{"compound": "hexagonal Hf6CuGa2", "space_group": "P-62m, #189", "system": "neutral Ga_Hf (14-fold site), relative to the pure elements, supercell of 27 atoms", "method": "r2SCAN+SOC", "formation enthalpy [eV]": -0.24}
{"compound": "orthorhombic HfPdSi2", "space_group": "Pmc2_1, #26", "method": "HSE06", "D(E) averaged from about 0.2 eV below to about 0.2 eV above EF [states/eV per atom]": 0.397}
{"compound": "C15 TiCr2", "method": "r2SCAN+rVV10+SOC", "D(E) averaged from about 0.4 eV below to about 0.4 eV above EF [states/eV per atom]": 0.578}
{"compound": "VMoAs4", "space_group": "Cm", "system": "(010) surface, 4.9 Å film", "method": "PBEsol", "workfunction [eV]": 4.55}
{"compound": "monoclinic Pb2HgO2Cl2(110) surface", "space_group": "C2/m, #12", "system": "t_film = 11.0 Å", "method": "HSE06", "E_vac − E_CBM [eV]": 3.10}
{"compound": "trigonal CsCrVCl6(11-20) surface", "space_group": "P312, #149", "system": "t_film = 6.2 Å", "method": "HSE06", "calculated band gap [eV]": 2.36}
{"compound": "NbSe2", "space_group": "P63/mmc", "system": "Ti substituting for Nb (site 2 of 2), 25% Ti", "method": "rVV10", "D(E) averaged from about 0.4 eV below to about 0.4 eV above EF [states/eV per atom]": 0.634}
{"compound": "tetragonal Co4PtNi4(110) surface", "space_group": "I4/mmm, #139", "system": "t_film = 5.3 Å", "method": "r2SCAN", "workfunction [eV]": 4.64}
{"compound": "tetragonal NbZnGa(100) surface", "space_group": "P4/nmm, #129", "system": "t_film = 9.2 Å", "method": "r2SCAN+SOC", "γ_surf [J/m^2]": 2.08}
{"compound": "tetragonal La5SnTe4(100) surface", "space_group": "I4/m, #87", "system": "t_film = 10.2 Å", "method": "PBEsol", "remark": "doubtful", "D(E) averaged from about 0.2 eV below to about 0.2 eV above EF [states/eV per atom]": 0.540}
{"compound": "orthorhombic CaF2", "system": "Ce_Ca, 1 in every 8 substituted", "method": "TM", "remark": "doubtful: it includes the strain energy of another functional's geometry", "ΔE_sub [eV]": 2.33}
{"compound": "AlB2-type MgB2", "system": "S_B, 1 in every 48 substituted", "method": "HISS", "D(E) averaged from about 0.4 eV below to about 0.4 eV above EF [states/eV per atom]": 0.139}
{"compound": "orthorhombic Nb4CoRh3", "space_group": "Fmm2, #42", "method": "r2SCAN+rVV10", "D(E) averaged from about 0.4 eV below to about 0.4 eV above EF [states/eV per atom]": 0.956}
{"compound": "tetragonal EuCuOSe(100) surface", "space_group": "P4/nmm, #129", "system": "t_film = 7.8 Å", "method": "r2SCAN", "workfunction [eV]": 4.54}
{"compound": "rhombohedral FrRb2Ag3Sb2", "space_group": "R-3m, #166", "system": "neutral Sb_Ag, simulation box of 32 atoms", "method": "CAM-B3LYP", "remark": "doubtful: the cell, or its vacuum, may be too small for this result", "calculated maximum gap around the Fermi energy [eV]": 2.416, "calculated HOMO-LUMO energy gap ΔEHL [eV]": 2.416}
{"compound": "orthorhombic TaW6Mo", "space_group": "Cmmm, #65", "system": "Pb_Mo, 1 in every 4 substituted", "method": "rev-vdW-DF2", "D(E) averaged from about 0.4 eV below to about 0.4 eV above EF [states/eV per atom]": 0.471}
{"compound": "wurtzstannite Cu2ZnSiSe4", "system": "In_Zn, 1 in every 4 substituted", "method": "LDA", "remark": "doubtful: it includes the strain energy of another functional's geometry", "ΔE_sub [eV]": 1.28}
{"compound": "orthorhombic LaZn2GaGe", "space_group": "Imm2, #44", "method": "LDA", "D(E) averaged from about 0.2 eV below to about 0.2 eV above EF [states/eV per atom]": 0.281}
{"compound": "rhombohedral IrCo2Pt", "space_group": "R-3m, #166", "method": "PBEsol+SOC", "D(E) averaged from about 0.2 eV below to about 0.2 eV above EF [states/eV per atom]": 1.420, "largest atomic spin magnetic moment [Bohr magnetons]": 1.750, "largest absolute orbital contribution to an atom's magnetic moment [Bohr magnetons]": 0.105}
{"compound": "hexagonal HfPtAl", "space_group": "P-62c, #190", "system": "Au_Pt (9-fold site), 1 in every 12 substituted", "method": "HSE06", "D(E) averaged from about 0.4 eV below to about 0.4 eV above EF [states/eV per atom]": 0.269}
{"compound": "monoclinic Ta2Te3", "space_group": "C2/m, #12", "system": "sheet, 1-layer slab", "method": "r2SCAN+D3(BJ)", "ΔHf [eV per atom]": -0.31}
{"compound": "monoclinic ordered ZrIrAl0.5Ga1.5", "space_group": "Cm, #8", "method": "SevenNet-l3i5 (machine-learned potential)", "bulk elastic modulus [GPa]": 143}
{"compound": "tetragonal MgSc2Ni", "space_group": "P4/mmm, #123", "method": "PBEsol", "D(E) averaged from about 0.2 eV below to about 0.2 eV above EF [states/eV per atom]": 0.755, "average band velocity magnitude at EF [10⁵ m/s]": 3.426, "G_Hill [GPa]": 28.17, "VRH-averaged elastic modulus E [GPa]": 73.79, "C11 [GPa]": 122.8, "C12 [GPa]": 52.05}
{"compound": "hexagonal ordered In0.5Ga0.5Se", "space_group": "P-6m2, #187", "system": "Cl_Se (site 2 of 4), 1 in every 24 substituted", "method": "vdW-DF2", "remark": "doubtful: the k-points may have missed a band edge, or a crossing of bands", "calculated maximum gap around the Fermi energy [eV]": 0.269, "calculated HOMO-LUMO energy gap ΔEHL [eV]": 0.000}
{"compound": "orthorhombic K2CdSn", "space_group": "Cmcm, #63", "system": "neutral Cu_i, simulation box of 32 atoms", "method": "HSE06", "calculated HOMO-LUMO energy gap ΔEHL [eV]": 0.000}
{"compound": "monoclinic InGa5Te3Se3", "space_group": "Cm, #8", "system": "sheet, 1-layer slab", "method": "HSE06+D3", "energy of cleavage [J/m^2]": 0.19}
{"compound": "tetragonal LaV2Si2C", "space_group": "P4/mmm, #123", "system": "Ge_Si, 1 in every 8 substituted", "method": "r2SCAN", "a [Å]": 4.076, "lattice parameter c [Å]": 5.605, "mean dopant–neighbour distance over the 5 closest atoms [Å]": 2.585, "relative change in volume per atom [%]": 0.474}
{"compound": "Sr2Zn3O5", "system": "(010) film, about 8 Å thick (on the ordered crystal's own axes), with Cd for the outermost Zn", "method": "PBEsol", "calculated band gap [eV]": 1.17}
{"compound": "tetragonal Pt2Ag3(101) surface", "space_group": "I4/mmm, #139", "system": "t_film = 8.3 Å", "method": "WC", "D(E) averaged from about 0.2 eV below to about 0.2 eV above EF [states/eV per atom]": 0.576}
{"compound": "LaY5Ir2O14", "space_group": "C2/m", "method": "PBEsol", "remark": "doubtful: the cell and its end members may not have kept one structure", "energy relative to the composition-weighted average of La3IrO7 and Y3IrO7 in their Cmcm forms [meV per atom]": -14.81}
{"compound": "tetragonal Zr4GaSb", "space_group": "P4/mcc, #124", "system": "Hg_Ga, 1 in every 4 substituted", "method": "r2SCAN", "ΔE_sub [eV]": 1.41}
{"compound": "tetragonal ordered InAs0.2Sb0.8(100) surface", "space_group": "I-4, #82", "system": "t_film = 20.3 Å", "method": "WC", "E_vac − E_CBM [eV]": 3.71}